monoclinic Ag4C4N4Te3S [Pm, no. 6]
functional: M06-SX
remark: doubtful: it includes the strain energy of another functional's geometry
mixing energy relative to AgCNS and AgCNTe in the Pnnm structure: 8.403 meV/atom